Simulation summary

Within DFT-PBEsol, a neutral Te vacancy (site 2 of 6) in CdHgTe<sub>2</sub> (space group P3m1) (36-atom simulation cell, with respect to the elemental phases) is found to have a formation enthalpy of 2.79 eV. Within PET-OMAD-S (machine-learned potential), SrLa<sub>7</sub> (space group Immm) (remark: doubtful: it relaxed to a cell whose proportions differ from the given one's by over 8%) is found to have an E<sub>f</sub> of 0.03 eV atom⁻¹. A neutral Ti-on-Nb antisite (next to 8 Nb) in TiNb<sub>3</sub> (space group Fm-3m) (32-atom host supercell) was studied in DFT-PBEsol, where its density of states within about 0.4 eV of the Fermi energy equals 1.621 states/eV per atom. Within vdW-DF-C09, Hf<sub>3</sub>Zr<sub>2</sub>N<sub>4</sub>(110) (space group C2/m) (slab thickness = 12.1 Å) is found to have a calculated E<sub>g</sub> of 0.00 eV.